First-principles data

Ti5NiSb2 in I4/mcm; r²SCAN; electrons per atom (filled shells, Sb 5p) 3.8; band centre from the Fermi level (filled shells, Sb 5p) -3.87 eV
TiNb<sub>3</sub>Ga<sub>2</sub>C<sub>2</sub> in P3m1; r²SCAN; states at the Fermi level 0.36 per eV per atom
RhTiTe<sub>4</sub> in C2/m; r2SCAN+rVV10; mean Bader basin volume (Rh) 17.2 Å³; mean Bader basin volume (Ti) 10.8 Å³; mean Bader basin volume (Te) 33.0 Å³
RbKMoS<sub>4</sub> in P2<sub>1</sub>/m; r2SCAN+rVV10; nearest neighbours (Mo–S) 2.18 Å; nearest neighbours (K–S) 3.17 Å; nearest neighbours (Rb–S) 3.40 Å
TeSe<sub>3</sub>O in P1; r2SCAN+rVV10; electrons per atom (filled shells, Te 5s) 1.6; band centre from the valence band top (filled shells, Te 5s) -10.87 eV; electrons per atom (filled shells, Te 5p) 2.4; band centre from the valence band top (filled shells, Te 5p) -4.80 eV; electrons per atom (filled shells, Se 4p) 4.0; band centre from the valence band top (filled shells, Se 4p) -2.76 eV
Ag<sub>3</sub>NpBr<sub>8</sub> in R-3m; r2SCAN+rVV10; sizes of spin moments (with spin-orbit coupling, Np) 2.81 μB; sizes of spin moments (with spin-orbit coupling, Br) 0.08 μB; net spin moment (with spin-orbit coupling) 1.90 μB per formula unit
BaMg<sub>2</sub>As<sub>2</sub> in I4/mmm; HSE; theoretical band gap 1.09 eV
ScNiB<sub>3</sub> in Cmcm; r²SCAN; elastic constant (C11) 377 GPa; elastic constant (C12) 96.6 GPa; elastic constant (C13) 88.3 GPa; elastic constant (C22) 533 GPa; elastic constant (C23) 79.7 GPa; elastic constant (C33) 512 GPa
Ag3BiTe3 in R-3; r2SCAN shifted to the HSE06 gap+SOC; theoretical onset above band gap 0.12 eV; onset of direct absorption at 10 per μm 1.00 eV; direct absorption at 589 nm 54 per μm; efficiency of an ideal solar cell 0.5 μm thick by direct absorption 25.2 %
Y<sub>4</sub>Te<sub>2</sub>SeS in P2/m; r2SCAN+rVV10; unscreened plasma energy of free electrons 2.52 eV; least unscreened plasma energy over polarisations 1.48 eV; lowest plasmon 16.52 eV; plasmonic quality −ε1/ε2 at 633 nm 0.20; sunlight absorbed by an opaque piece 49 %; daylight through a 10 nm film 47 %
Zn<sub>3</sub>BeS<sub>4</sub> in I-42m; r2SCAN shifted to the HSE06 gap; refractive index at 589 nm (across c) 2.36; refractive index at 589 nm (along c) 2.35
La2CuAu3Ge4 in P-4m2; r²SCAN; quadrupole coupling size (Cu) 9.04 MHz; highest NQR line (Cu) 4.52 MHz
SrPdAu<sub>2</sub>Ge in Imm2; r²SCAN; resistivity times mean free path along worst axis 16.4 ×10⁻¹⁶ Ω m²
La<sub>4</sub>P<sub>3</sub>O<sub>4</sub> in Amm2; r²SCAN; shear modulus 37.7 GPa; Young's modulus 96.4 GPa; Poisson ratio 0.28; density 5.22 g/cm³; hydrostatic bulk modulus 71.3 GPa; universal anisotropy index 0.63
CsCl-type GdAl; r²SCAN; formation energy -0.40 eV/atom
AgB<sub>2</sub>AsO<sub>6</sub> in C2/c; HSE; theoretical least direct gap 3.45 eV; theoretical band gap with spin-orbit coupling 3.39 eV
RhRuNbO<sub>6</sub> in P-31c; r²SCAN; quadrupole coupling size (O) 5.43 MHz; highest NQR line (O) 1.50 MHz
BaCoPuS3 in Cmcm; r²SCAN; nearest neighbours (Co–S) 2.36 Å; nearest neighbours (Pu–S) 2.75 Å; nearest neighbours (Ba–S) 3.19 Å
NbVSe<sub>4</sub> in P-6m2; r2SCAN+rVV10; resistivity times mean free path along worst axis 378 ×10⁻¹⁶ Ω m²; spin polarisation of current 9 %
CsOsOBr<sub>4</sub> in C2/m; r2SCAN+rVV10; magnetic moment 0.00 μB/atom
Sr<sub>2</sub>Mg<sub>3</sub>Cd in R-3m; r²SCAN; formation energy -0.18 eV/atom
GdHoCu<sub>2</sub>O<sub>2</sub>Se<sub>2</sub> in P4mm; r2SCAN shifted to the HSE06 gap (remark: 4f levels left out); theoretical onset above band gap 0.05 eV; onset of direct absorption at 10 per μm 3.09 eV; direct absorption at 589 nm 0.00 per μm; efficiency of an ideal solar cell 0.5 μm thick by direct absorption 12.8 %
Cr<sub>2</sub>CoIr in Pmm2; r²SCAN; nearest neighbours (Cr–Co) 2.58 Å; nearest neighbours (Cr–Ir) 2.60 Å
La6Ru2PdBr3 in C2/m; r2SCAN+rVV10; absorption of a small sphere in water (400 to 700 nm) 13 μm²/μm³; absorption of a small sphere in water (700 to 1350 nm) 7.9 μm²/μm³
RbNa<sub>2</sub>Pu<sub>2</sub>O<sub>7</sub> in Cmcm; r²SCAN; nearest neighbours (Pu–O) 1.90 Å; nearest neighbours (Na–O) 2.24 Å; nearest neighbours (Rb–O) 3.05 Å
BaSn<sub>2</sub>Te<sub>4</sub> in I422; r2SCAN+rVV10; states at the Fermi level 0.29 per eV per atom
Cl12La7Ru in No. 148; r2SCAN+rVV10; nearest neighbours (La–Ru) 2.80 Å; nearest neighbours (La–Cl) 2.88 Å
Mn<sub>3</sub>GeN in Pm-3m; r²SCAN; interband ε2 (0.5 eV) 54; interband ε2 (0.75 eV) 29; interband ε2 (1 eV) 25; interband ε2 (1.25 eV) 25; interband ε2 (1.5 eV) 23; interband ε2 (2 eV) 19
C<sub>7</sub>H<sub>5</sub>NO<sub>5</sub> in P-1; r2SCAN+rVV10 shifted to the HSE06 gap; onset of direct absorption at 1 per μm 3.49 eV; theoretical onset above band gap 0.02 eV; onset of direct absorption at 10 per μm 3.54 eV; direct absorption at 589 nm 0.00 per μm; efficiency of an ideal solar cell 0.5 μm thick by direct absorption 1.3 %
CsInBr4 in Pnma; r2SCAN+rVV10; electrons per atom (filled shells, Cs 5p) 6.0; band centre from the valence band top (filled shells, Cs 5p) -6.41 eV; electrons per atom (filled shells, In 5s) 0.9; band centre from the valence band top (filled shells, In 5s) -5.56 eV; electrons per atom (filled shells, In 5p) 1.5; electrons per atom (filled shells, Br 4p) 5.4
LaCuGe in I41md; r²SCAN; unscreened plasma energy of free electrons 1.96 eV; lowest plasmon 13.60 eV; sunlight absorbed by an opaque piece 51 %; daylight through a 10 nm film 32 %; width of hyperbolic range 0.00 eV; mean interband ε2 from 800 to 2500 nm 29
Yb<sub>2</sub>LuBiO<sub>6</sub> in P2<sub>1</sub>/c; r²SCAN; mean Bader charge (Yb) 2.10 e; mean Bader charge (Lu) 2.18 e; mean Bader charge (Bi) 1.91 e; mean Bader charge (O) -1.38 e